compound & system & method & remark & ΔE$_B$(Hf 4f7/2) relative to the substrate line [eV] \\
\hline
amorphous HfO2 with 6.7 F per nm² & surface Hf atom (bonded to 5 O and F, and to C of the adsorbate; 3.3 Å below the adsorbate-free surface's top heavy atom) beside intact adsorbed GaMe3, coverage 0.84 per nm² & PBEsol ΔSCF on r²SCAN+rVV10 geometries & its lab check passed, but had no case like this; one small patch, and a learned potential made the glass; the surface is metastable, as it has a lower form; less sure for a transition metal in a compound & 0.70 \\